Simulation summary

HSE06 predicts that Al$_{2}$CuAgSe$_{4}$ [I$\bar{4}$2m, No. 121] has a BTE-calculated a-axis lattice thermal conductivity κ$_{L}$ at T = 300 K at the HSE06 level of 3.01 W/m-K, a b-axis lattice thermal conductivity at 300 K (HSE06, phonon BTE) of 3.01 W/m-K, a HSE06 lattice thermal conductivity κ$_{lat}$ in the c direction at 300 K from the phonon Boltzmann equation of 2.21 W/m-K, a Λ$_{50}$ at 300 K (phonon BTE, HSE06) of 50.4 nm, a HSE06-BTE average κ$_{lat}$ at 300 K with no isotope scattering of 2.76 W/m-K and a Γ$_{4ph}$/Γ$_{total}$ of heat-carrying modes (300 K, BTE, HSE06) of 20.3 %.

HSE06 predicts that LiNbO3-type zinc tin trioxide (temperature: 300) has a phonon thermal conductivity in the direction of highest conductivity at 300 K from HSE06 Boltzmann transport calculations of 8.33 W/m-K, a HSE06-BTE average κ$_{lat}$ at 300 K with no isotope scattering of 7.78 W/m-K, a Γ$_{4ph}$/Γ$_{total}$ of heat-carrying modes (300 K, BTE, HSE06) of 14.0 %, a Λ$_{50}$ at 300 K (phonon BTE, HSE06) of 55.8 nm, a BTE-calculated a-axis lattice thermal conductivity κ$_{L}$ at T = 300 K at the HSE06 level of 7.37 W/m-K and a b-axis lattice thermal conductivity at 300 K (HSE06, phonon BTE) of 7.37 W/m-K.